Simulation summary

According to r²SCAN, Zr3AlB4 [Pmmm] has an EFG tensor eigenvalue V_zz for Al of -0.64 ×10²¹ V/m², a η of the EFG at Al of 0.35, an Al NQCC (absolute value) of 2.26 MHz and a highest Al NQR frequency of 0.663 MHz.
According to r²SCAN, LaGaAl2 [Amm2] has an EFG tensor eigenvalue V_zz for Ga of 0.96 ×10²¹ V/m², a η of the EFG at Ga of 0.87, a Ga NQCC (absolute value) of 3.98 MHz and a highest Ga NQR frequency of 2.23 MHz.